Within r2SCAN, Sr2Pd4Ge3P [P-4m2] is found to have a N(EF) of 0.41 per eV per atom. Within r2SCAN+U, LiUSiO5 [C2/c] is found to have a mean Li Bader volume of 3.6 Å3, a mean U Bader volume of 15.5 Å3, a mean Si Bader volume of 2.9 Å3 and a mean O Bader volume of 18.0 Å3. KNaZnP2O7 [P2_1/c] was studied in HSE06, where its calculated band-gap energy equals 6.3 eV. Within r2SCAN, Ni14RuCu [Amm2] is found to have a magnetic moment of 0.7 μ_B/atom. Sr2AuGa4Ge3 [P-4m2] was studied in r2SCAN, where its germanium 4s occupation number per atom equals 1.4, its mean energy of the filled germanium 4s states measured from the Fermi level equals -8.76 eV, its germanium 4p occupation number per atom equals 3.0 and its mean energy of the filled germanium 4p states measured from the Fermi level equals -3.58 eV. Within r2SCAN, Hg5O4Br2 [Ibam] is found to have a Vzz(O) of -10.3 ×10²¹ V/m², an O-site field-gradient asymmetry parameter of 0.41, a magnitude of CQ(O) of 6.37 MHz, a frequency of the uppermost O NQR line of 1.85 MHz, a Vzz(Br) of 5.63 ×10²¹ V/m² and a Br-site field-gradient asymmetry parameter of 0.66. Within r2SCAN, ZrTa8Nb2 [C2/m] is found to have a partial DOS of Zr 4d states at EF per eV and Zr atom of 1.35, a partial DOS of Ta 5d states at EF per eV and Ta atom of 1.17 and a partial DOS of Nb 4d states at EF per eV and Nb atom of 1.16. The Mössbauer signal from 193Ir nuclei in MnIr3 [Pmmm] was studied in r2SCAN, where its average isomer shift relative to Ir metal equals 0.33 mm/s. Within r2SCAN+rVV10, KNa2TaS4 [Pmn2_1] is found to have a calculated smallest direct gap of 3.12 eV and a calculated E_gap with SO coupling of 3.00 eV. Sr2In2O5 [C2/m] was studied in r2SCAN, where its elastic stiffness constant C46 equals 11.8 GPa. Sr2ZnNi2(PO4)4 [P1] was studied in r2SCAN+U, where its net magnetization equals 0.077 T. Tl3FeCl5 [I422] was studied in r2SCAN+U+rVV10, where its electron band mass equals 16.00 m0.